Calculated properties

Formula, Symmetry, System, Functional, Distance from Ni to N (the 2 nearest N among the neighbors of Ni and of its starting site) [Å], Distance from Ni to Ga (the nearest Ga among the neighbors of Ni and of its starting site) [Å], Distance from Ni to N (the 3rd nearest N among the neighbors of Ni and of its starting site) [Å], Distance from Ni to Ga (the 2nd to 3rd nearest Ga among the neighbors of Ni and of its starting site) [Å], Distance from Ni to Ga (the 4th to 5th nearest Ga among the neighbors of Ni and of its starting site) [Å]
wurtzite gallium nitride, "P63mc, #186", "Ni at an interstitial site (Ni_i), charge state q = 0", GGA-PBEsol, 1.89, 2.10, 2.17, 2.30, 2.45